## monoclinic (P21/c) HfO2 with Er on 6.25% of the cation sites and compensating vacancies on 1.56% of the O sites, stress-free, one quasi-random Hf30Er2O63 cell
r²SCAN+rVV10 results
mean Z* of Er: 3.85 e
mean Z* of Hf: 5.10 e
mean Z* of O: -2.55 e